{"compound": "Ni3PdPt", "space_group": "Pm, no. 6", "method": "MACE-MPA-0 (machine-learned potential)", "shear sound speed (polycrystalline) [km/s]": 2.364, "θD^el [K]": 336.8}
{"compound": "Cu10Sn3", "space_group": "P6_3/m, no. 176", "system": "Au substitutional on Cu (site 2 of 4), site fraction 1/20", "method": "r²SCAN+rVV10", "substitution energy [eV]": 0.04}
{"compound": "F6FrOs", "space_group": "R-3, no. 148", "system": "(11-20) face, 12.1 Å thick layer", "method": "DFT (r2SCAN)", "magnetization M [μ_B/atom]": 0.38}
{"compound": "AuBaMg2Zn", "space_group": "I4mm, no. 107", "system": "(1 0 0) face, 4.5 Å thick layer", "method": "DFT (r2SCAN)", "D(E) averaged from about 0.2 eV below to about 0.2 eV above EF [states/eV per atom]": 0.631}
{"compound": "Ag3Ba4Hf2LiS10", "space_group": "P1, no. 1", "method": "DFT (PBEsol)", "harmonic mean of the directional hole effective masses [m0]": 0.704}
{"compound": "CaRh3GaGe", "space_group": "P-6m2", "system": "neutral Ga-on-Ge antisite, 36-atom cell, from the pure elements", "method": "rMS-RPBEl", "remark": "doubtful: it includes the strain energy of another functional's geometry", "ΔEf [eV]": 0.33}
{"compound": "GeS2", "space_group": "Fdd2", "system": "C substituting for Ge (site 2 of 2), 1 in 12", "method": "DFT (r2SCAN)", "substitution energy [eV]": 3.08}
{"compound": "SeTeZr", "system": "neutral Te on the Se site in a sheet, 48-atom cell, chemical potentials of the pure elements", "method": "PET-MAD-S 1.6 (machine-learned potential)", "ΔEf [eV]": 0.74}
{"compound": "CoNi3Cu2Al6", "space_group": "Amm2", "method": "hybrid DFT (HSE06)", "D(E) averaged from about 0.4 eV below to about 0.4 eV above EF [states/eV per atom]": 0.256}
{"compound": "Co2PdNi", "space_group": "P3m1", "method": "DFT (PBEsol)", "ΔHf [eV/atom]": 0.07}
{"compound": "HfKLaO6Zr", "space_group": "Cm, no. 8", "method": "r²SCAN-L", "harmonic mean of the directional hole effective masses [m0]": 2.540}
{"compound": "C5NbSi4", "space_group": "P3m1, no. 156", "method": "DFT (LDA)", "D(E) averaged from about 0.4 eV below to about 0.4 eV above EF [states/eV per atom]": 0.242}
{"compound": "SrHOBr", "space_group": "C2/m", "system": "(010) surface, 4.2 Å film", "method": "DFT (PBEsol)", "valence band maximum below the vacuum level [eV]": 6.06}
{"compound": "MgPd6W", "space_group": "P4/mmm, no. 123", "system": "neutral Mg on the Pd site (next to 2 Mg, 8 Pd and 2 W), 32-atom cell, chemical potentials of the pure elements", "method": "r²SCAN+SOC", "remark": "doubtful: it includes the strain energy of another functional's geometry", "ΔEf [eV]": 0.36}
{"compound": "Ac2S2Te", "space_group": "P-3m1, no. 164", "method": "DFT (PBEsol)", "remark": "without LO-TO splitting", "ω_max(Γ) [cm⁻¹]": 244}
{"compound": "BiBrCa4Te2", "space_group": "I4/mmm, no. 139", "system": "(1 0 0) face, 9.4 Å thick layer", "method": "rev-vdW-DF2", "conduction band minimum below the vacuum level [eV]": 2.81}
{"compound": "AlNbO4", "space_group": "C2/c", "system": "(010) surface, 15.1 Å film", "method": "r²SCAN+rVV10", "surface formation energy [J m⁻²]": 1.97}
{"compound": "AgNiPt4", "space_group": "P4/mmm, no. 123", "method": "DFT (PBEsol)", "shear sound speed (polycrystalline) [km/s]": 2.072, "θD^el [K]": 284.4}
{"compound": "Ag2K2Te4Zr", "space_group": "C222, no. 21", "method": "DFT (PBEsol)", "θD^el [K]": 140.7}
{"compound": "CuGd3O6", "space_group": "P-1, no. 2", "system": "(1 1 0) face, 8.8 Å thick layer", "method": "HISS", "remark": "doubtful: the cells may differ in a second way, such as a distortion that only some of them made, so their differences needn't come from the stated change", "calculated electronic band gap [eV]": 2.39}
{"compound": "ordered CaMg0.5Zn1.5", "space_group": "R-3m, no. 166", "system": "Ga substitutional on Zn, site fraction 1/12", "method": "hybrid DFT (HSE06)", "D(E) averaged from about 0.4 eV below to about 0.4 eV above EF [states/eV per atom]": 0.478}
{"compound": "O6Ti2Zr", "space_group": "C2, no. 5", "system": "neutral Zr on the Ti site, 36-atom cell, chemical potentials of the pure elements", "method": "DFT (PBEsol)", "ΔEf [eV]": -0.35}
{"compound": "CoRhTi4", "space_group": "P4/mmm, no. 123", "system": "(1 0 1) face, 11.4 Å thick layer", "method": "r²SCAN+rVV10", "D(E) averaged from about 0.2 eV below to about 0.2 eV above EF [states/eV per atom]": 0.759, "spin polarization around the Fermi energy [%]": 1.58, "highest spin magnetic moment among all atomic sites [μB]": 1.270}
{"compound": "MgScCu2", "space_group": "Fm-3m", "method": "PET-OMat-S (machine-learned potential)", "atomic volume [Å³/atom]": 16.3}
{"compound": "Sc4Al3N7", "space_group": "C2/m", "system": "Cd substituting for Al (site 1 of 2), 1 in 9", "method": "SevenNet-0 (machine-learned potential)", "substitution energy [eV]": 4.26}
{"compound": "Zr3Pt3ZnAl2", "system": "(010) film, about 12 Å thick ({10-10} on the underlying hexagonal axes)", "method": "SCAN+rVV10", "D(E) averaged from about 0.2 eV below to about 0.2 eV above EF [states/eV per atom]": 0.609}
{"compound": "Ba5Ca", "space_group": "P-62m, no. 189", "method": "OFR2", "D(E) averaged from about 0.2 eV below to about 0.2 eV above EF [states/eV per atom]": 1.619}
{"compound": "CrMo4", "space_group": "I4/m, no. 87", "method": "DFT (r2SCAN)", "ΔHf [eV/atom]": 0.11}
{"compound": "CrMnO6Y2", "space_group": "P2_1/c, no. 14", "method": "DFT (PBEsol)", "remark": "not the ground state", "atomic volume [Å³/atom]": 10.9}
{"compound": "Ca2GaSi", "space_group": "Amm2, no. 38", "system": "(0 1 0) face, 8.8 Å thick layer", "method": "DFT (PBEsol)", "work function Φ [eV]": 3.20}
{"compound": "V2TaNb2C5", "space_group": "C2/m", "method": "DFT (r2SCAN)", "ΔHf [eV/atom]": -0.63}
{"compound": "CaF2-type NiSi2", "method": "r²SCAN+rVV10+SOC", "D(E) averaged from about 0.4 eV below to about 0.4 eV above EF [states/eV per atom]": 0.282}